Calculated properties

| formula | symmetry | case | measured | method | remark | result |
|---|---|---|---|---|---|---|
| ordered GaP0.5As0.5 | Pmn2_1 | - | - | GFN1-xTB (tight binding) | - | GH 33.75 GPa; polycrystalline Young's modulus (Hill) 85.91 GPa; Poisson's ratio (Voigt–Reuss–Hill average) 0.273; empirically estimated Vickers hardness 5.096 GPa; longitudinal wave speed cL in a polycrystal 4.960 km s⁻¹; transverse sound velocity vt of the polycrystalline aggregate 2.772 km s⁻¹ |
| Sc5Ta5Ge6 | Pm | V_Sc^0 (site 4 of 4), 32 atoms per supercell, pure elements as reference | - | r²SCAN | - | E_form 2.73 eV |
| willemite-II silicon nitride | - | - | Si3N4 (β, P63): formation enthalpy -827.8 kJ/mol | PET-OMAD-S+D3(BJ) (machine-learned potential) | - | formation energy -1.27 eV atom⁻¹ |
| AlB2-type YB2 | P6/mmm | Sc substituting for Y, 1 in 8 | - | LDA | - | near-Fermi-level density of states (DOS, window half-width ≈ 0.4 eV) 0.343 states/eV per atom |
| ZnSnAsP | Cc | - | - | r²SCAN | - | mean atomic volume 23.9 A^3/atom |
| Cd2ZnS2Se | Imm2 | (100) face, 8.1 Å slab | - | HSE06@PBE | - | calculated band gap 2.73 eV |
| geikielite (magnesium titanate) | - | - | - | rigid-ion Morse (force field) | - | highest Γ-point phonon frequency of the simulation cell 796.6 cm⁻¹ |
| HgMg3S2Te2 | P1 | - | - | MACE-MPA-0+D3(BJ) (machine-learned potential) | - | mean atomic volume 28.1 A^3/atom |
| ThRhSi3 | I4mm | Th_i^0, 25-atom host supercell | - | optB88-vdW | - | near-Fermi-level density of states (DOS, window half-width ≈ 0.4 eV) 0.416 states/eV per atom |
| HfGe2SiO8 | P2 | neutral Ge vacancy (site 2 of 2), 24-atom cell, from the pure elements | - | LDA | doubtful: it includes the strain energy of another functional's geometry | E_form 11.42 eV |
| silver subfluoride (Ag2F) | - | (11-20) face, 4.4 Å slab | - | r²SCAN | - | near-Fermi-level density of states (DOS, window half-width ≈ 0.2 eV) 0.236 states/eV per atom |
| GeSi2N4 | P2_1/m | (010) face, 5.9 Å slab | - | PBEsol | - | ionization potential (IP) 6.23 eV |
| Ga3AlN3P | P3m1 | - | - | PET-OMat-S (machine-learned potential) | - | c44 65.08 GPa; Poisson's ratio (Voigt–Reuss–Hill average) 0.260; empirically estimated Vickers hardness 11.03 GPa |
| SrAg5 | P6/mmm | - | - | revPBE | doubtful: it includes the strain energy of another functional's geometry | formation energy -0.20 eV atom⁻¹ |
| tantalum disulfide | R-3m | isolated sheet, layer number N = 1 | - | vdW-DF-cx | - | cleavage energy 0.51 J m⁻² |
| ordered In0.25Ga0.25Al0.5P | P-4m2 | - | - | PBE | - | length of lattice vector a 3.968 Å; c lattice constant 11.26 Å |
| Si2CGe | P3m1 | (11-20) surface, 6.9 Å film | - | PBEsol+D3(BJ) | - | electron affinity 4.35 eV |
| NiO | R-3m | Fe substituting for Ni, 1 in 14 | - | PBEsol | - | length of lattice vector a 2.923 Å; c lattice constant 7.142 Å; mean dopant–neighbour distance over the 6 closest atoms 2.075 Å; lattice volume change on a per-atom basis 0.773 % |
| C49 titanium disilicide | Cmcm | (001) face, 5.3 Å slab | TiSi2 (Fddd): work function 4 eV | PBE | - | work function 4.27 eV |
| ordered Mg0.25Hg0.25Zn0.5S | P3m1 | As_S (next to 3 Hg and 1 Zn), 1 out of 16 | - | PBE | doubtful: the moment doesn't fit the electron count, so bands are partly filled on this k-mesh | total magnetic moment per cell 0.559 Bohr magnetons; maximum site-projected spin moment 0.123 Bohr magnetons |
| ScInO3 | R3c | - | - | PBEsol | - | static dielectric constant ε0 16.8 |
| NbSeTe | P63mc | sheet, 2 layers | - | SCAN | - | near-Fermi-level density of states (DOS, window half-width ≈ 0.2 eV) 0.961 states/eV per atom |
| ordered AlP0.6As0.4 | - | (100)-oriented film, slab thickness ca. 8 Å, Miller indices {110} referred to the underlying cubic lattice | - | r²SCAN+D4 | - | calculated band gap 1.67 eV |
| WSeTe | Pnnm | sheet, 1 layer | - | rev-vdW-DF2 | - | electron affinity 3.65 eV |
| ScNbC2 | R-3m | (10-10) face, 3.7 Å slab | - | AM05 | - | electron affinity 3.15 eV |
| Ru2Cu3Al5 | C2/m | - | - | PBEsol | - | compression modulus 162 GPa |
| copper chromium disulfide | R3m | Sn_Cr, 1 out of 7 | - | PBEsol | - | total magnetic moment per cell 17 Bohr magnetons; maximum site-projected spin moment 2.739 Bohr magnetons |
| SnMoS4 | P-6m2 | S_Sn^0, +2.4% biaxial (0001) strain, 24-atom supercell, elemental reference states | - | MACE-MPA-0 (machine-learned potential) | doubtful: it includes the strain energy of another functional's geometry | E_form 2.79 eV |
| tungsten mononitride | P6_3mc | (10-10) face, 5.1 Å slab | WN (phase not stated): work function 5 eV | PBE | - | work function 4.92 eV |
| TiTa3NbC5 | Imm2 | - | - | LDA | - | calculated band gap 0.00 eV |
| ordered Sn0.5Si0.5O2 | P2_1 | F_O (site 3 of 8), 1 out of 16 | - | PBEsol | - | substitutional energy 1.28 eV |
| ScTi3N4 | Cmmm | C substituting for N (next to 1 Sc and 5 Ti), 6.25% C | - | RPBE | - | near-Fermi-level density of states (DOS, window half-width ≈ 0.4 eV) 0.355 states/eV per atom |